α-cristobalite SiO2(101) with a single-silanol density of 4.9 nm⁻², band of the O-H stretch of hydrogen-bonded OH bonded to Si (one mode per cell) at the reacting site after the step O-HfCl(OH)2* + H2O → O-Hf(OH)3* + HCl (earlier: HfCl4 binds at O-H and loses Cl as HCl, then H2O replaces the grafted group's Cl with OH, releasing HCl (twice)), 1.6 nm² cell by rev-vdW-DF2 (remark: not checked against measurements; the product may have lower forms) => infrared intensity (per cell, field normal to the surface) 190 km/mol
otherwise H-covered Si(001)-2×1, with its top layer of Ge, band of the rock of SiH2 bonded to two Ge (one mode per cell) at the reacting site before the step SiH2* → Si* + H2(g) (bridging the two atoms of one dimer (Ge and Ge)), 2.4 nm² cell by r²SCAN+rVV10 (remark: not checked against measurements) => infrared intensity (per cell, field normal to the surface) 0.0 km/mol